With r2SCAN, we obtain for Mo2O4(P2O7) (Pnma, no. 62) an energy above hull of 17 meV/atom, a cohesive energy of 5.46 eV/atom and a density of 3.36 g/cm³. With r²SCAN + spin-orbit coupling, we obtain for Hf2FeRu (P4/mmm, no. 123) a magnetic anisotropy constant of -1.09 MJ/m³ and a magnetic anisotropy energy of -0.44 meV per magnetic atom. With r2SCAN, we obtain for Mg4RhIrIn2 (P-6m2, no. 187) a formation energy of -0.39 eV per atom. With r2SCAN, we obtain for ordered Cs0.5Li0.5PuF4 (P2/m, no. 10) a nearest neighbours (Li–F) of 1.80 Å, a nearest neighbours (Pu–F) of 2.30 Å and a nearest neighbours (Cs–F) of 2.88 Å.